low-density a-InGaZnO4 model with ρ = 5.24 g·cm⁻³, O atom (neighbours Ga at 1.81 Å (which has 4 O), Zn at 1.93 Å (4 O), Zn at 1.95 Å (4 O)), quenched structure 5, no defects, broadening of 1 eV, energy axis shifted so the ZnO peak matches experiment by r2SCAN with a full core hole (remark: not checked against measurements; a learned potential made the glass) => peak cross-section of the O K-edge absorption (1st of 3 peaks) 0.84 Mb, peak cross-section of the O K-edge absorption (2nd of 3 peaks) 0.95 Mb, peak cross-section of the O K-edge absorption (3rd of 3 peaks) 0.92 Mb